Calculated properties

C40H28N2NiO6 (space group P-1) by r²SCAN+rVV10 → mean Bader atomic volume of nitrogen 12.9 Å³, mean Bader atomic volume of hydrogen 6.6 Å³, mean Bader atomic volume of nickel 9.1 Å³, mean Bader atomic volume of carbon 10.4 Å³, mean Bader atomic volume of oxygen 13.9 Å³
SrNF (space group C2/m) by r2SCAN → effective mass of electrons 0.91 m_e
Ga2CrV3C2 (space group P3m1) by r2SCAN → G 124 GPa, Young's modulus E 300 GPa, Poisson's ratio (μ) 0.20, density ρ 6.52 g/cc, incompressibility K 169 GPa, elastic anisotropy (universal index) 0.10
InPd3La2Si4 (space group P-4m2) by r2SCAN → dNN(Pd–Si) 2.44 Å, dNN(In–Si) 2.66 Å, dNN(La–Si) 3.25 Å